DFT results

[PBEsol ΔSCF on HSE06 geometries] Al2O3-covered, gallium-terminated GaAs(001), added Mg atom (bonded to 3 O at 1.94 to 2.02 Å and 1 As at 2.48 Å; 0.2 Å into the amorphous Al2O3 from the interface) at a Ga dangling bond (backed by two As and one O) with Mg in place of the Ga (charge +2; 0.2 Å into the amorphous Al2O3 from the interface) in a stack (remark: atoms' shifts narrowly missed their lab check; one small model of the interface; includes a wider rearrangement of the stack; atoms move off their sites; the defect has rebonded away from its first site): Mg 2p core-level energy below the GaAs valence band maximum, with one-point calibration to experiment = 49.81 eV